According to PBEsol ΔSCF on r2SCAN geometries, an Al atom (bonded to 1 C at 2.17 Å, 5 Ti at 2.90 to 3.06 Å and 1 Hf at 3.33 Å; bonded to the added C; in the electrode's outer plane) at C on O's site (0.4 Å outside the electrode's outer plane) in a stack of Ti₃AlC(001)/a-HfO₂/Ti₃AlC(001) stack (remark: atoms' shifts narrowly missed their lab check; one small model of the interface; includes a wider rearrangement of the stack; atoms move off their sites; the stack's own moments are left out; the frozen core made Al's shifts 12% off in test molecules) has an Al 2p BE shift vs. the same atom without the defect of -0.19 eV, a ΔEB^initial(Al 2p) vs. the same atom without the defect of -0.01 eV and a final-state term of ΔEB(Al 2p) relative to the same atom in the defect-free model of -0.18 eV.
According to HSE06 ΔSCF, an Al atom (bonded to 1 H at 1.78 Å, 3 O at 1.83 to 2.17 Å and 1 N at 1.91 Å; 1.9 Å from the defect's centre; 1.1 Å into the amorphous Al2O3 from the interface at the N face (000-1) of Al0.25Ga0.75N) at an O vacancy (charge 0; 1.7 Å into the amorphous Al2O3 from the interface at the N face (000-1) of Al0.25Ga0.75N) in a stack of Al2O3 on Al0.25Ga0.75N(0001) (remark: atoms' shifts narrowly missed their lab check; one small model of the interface; the glass has partly ordered; atoms move off their sites; a bond of the stack has broken; the frozen core made Al's shifts 12% off in test molecules) has an Al 2p BE shift vs. the same atom without the defect of 0.39 eV.
According to HSE06 ΔSCF, an Al atom (bonded to 1 F at 1.79 Å, 3 O at 1.83 to 1.90 Å and 1 As at 2.51 Å; bonded to the added F; 1.6 Å into the amorphous Al2O3 from the interface) at an As dangling bond (backed by two Ga and one In) with added F (charge -2; 0.7 Å into the amorphous Al2O3 from the interface) in a stack of Al₂O₃-on-In₀.₅Ga₀.₅As heterostructure with (110) substrate orientation (remark: atoms' shifts narrowly missed their lab check; one small model of the interface; the alloy is an ordered stand-in; the passivant doesn't stay bonded at the defect; the defect has rebonded away from its first site; the frozen core made Al's shifts 12% off in test molecules) has an Al 2p BE shift vs. the same atom without the defect of -1.41 eV.
At the PBEsol ΔSCF on HSE06 geometries level, an Al atom (bonded to 4 O at 1.68 to 1.82 Å; 2.3 Å from the defect's centre; 1.1 Å into the amorphous Al2O3 from the interface) at an O vacancy with added H (charge +3; 0.6 Å into the amorphous Al2O3 from the interface) in a stack of bilayer of a-Al₂O₃ on top of a-SiO₂ (remark: atoms' shifts narrowly missed their lab check; one small model of the interface; includes a wider rearrangement of the stack; atoms move off their sites; the passivant doesn't stay bonded at the defect; the frozen core made Al's shifts 12% off in test molecules) shows an Al 2p CLS vs. mean BE inside defect-free a-Al₂O₃ of 2.21 eV, an initial-state (IS) core-level shift ΔEIS of Al 2p, with the mean binding energy inside the defect-free amorphous Al₂O₃ taken as zero of 2.03 eV and an Al 2p CLS, screening part (ref. mean line inside defect-free a-Al₂O₃) of 0.18 eV.